Calculated properties

monoclinic AgAl5 (space group C2/m, No. 12) (same cell size and shape as NiAl5) was studied in HSE06, where its density of states within about 0.2 eV of the Fermi level equals 0.304 states/eV per atom.
trigonal Zn4SSe3 (space group P3m1, No. 156) (at 4.5 GPa) was studied in DD-RSH-CAM, where its computed smallest direct gap equals 3.328 eV.
Within HSE06, cubic K2NbSbO6 (space group Fm-3m, No. 225) (same cell size and shape as K2NbBiO6) is found to have a computed smallest direct gap of 3.069 eV.
monoclinic CaP2 (space group P21/m, No. 11) was studied in r²SCAN, where its formation energy equals -0.9 eV/atom.